O vacancy near the interface of m-ZrO2(001) on a-SiO2, 0.8 Å from interface 2 on the m-ZrO2 side, 2-fold Zr-coordinated site; HISS (remark: one site in one model; the same calculation in HSE06 missed its lab check); Fermi level above the monoclinic ZrO2 VBM at which charge states +2 and +1 have equal formation energy: 4.34 eV; Fermi level above the monoclinic ZrO2 VBM at which charge states +1 and 0 have equal formation energy: 5.03 eV; Fermi level above the monoclinic ZrO2 VBM at which charge states 0 and -1 have equal formation energy: 5.77 eV